First-principles data

Calculations on ordered BeZn0.5Cd1.5S0.5Se2.5 (space group No. 156) with PBE yield a conduction-band effective mass of 0.12 m0.